KMg$_{4}$Sb$_{3}$ in P4/mmm, #123, v$_\text{K}$[0], 32-atom simulation cell, with respect to the elemental phases
functional: HSE06
remark: doubtful: it includes the strain energy of another functional's geometry
formation enthalpy: 2.7 eV

Zr$_{2}$V$_{3}$Pt in P6$_{3}$/mmc, #194, Va$_\text{V}$[0], 36-atom simulation cell, with respect to the elemental phases
functional: PBEsol
formation enthalpy: 2.7 eV

LaFeO$_{3}$ in Imma, #74, v$_\text{Fe}$[0], 40-atom simulation cell, with respect to the elemental phases
functional: r²SCAN+rVV10
remark: doubtful: it includes the strain energy of another functional's geometry
formation enthalpy: 3.1 eV

YNi$_{2}$SiP in I4mm, #107, v$_\text{Si}$[0], 25-atom simulation cell, with respect to the elemental phases
functional: PBEsol
formation enthalpy: 2.8 eV

HfZr$_{2}$N$_{2}$O$_{3}$ in Cm, #8, v$_\text{N}$[0] (site 3 of 4), 32-atom simulation cell, with respect to the elemental phases
functional: LDA
remark: doubtful: it includes the strain energy of another functional's geometry
formation enthalpy: 5.2 eV

Pd$_{3}$AgS$_{4}$ in P4$_{2}$/m, #84, S$_\text{i}$[0], 32-atom simulation cell, with respect to the elemental phases
functional: r²SCAN+rVV10
formation enthalpy: 1.3 eV

HfZrSe$_{3}$Te in C2/m, #12, Zr$_\text{Hf}$[0], 36-atom simulation cell, with respect to the elemental phases
functional: PBEsol
remark: doubtful: it includes the strain energy of another functional's geometry
formation enthalpy: 0.0 eV

Ba3Mn2CoO9 in R3m, neutral Ba vacancy (site 1 of 3), 30-atom cell, from the pure elements
functional: AM05
remark: doubtful: it includes the strain energy of another functional's geometry
formation enthalpy: 8.1 eV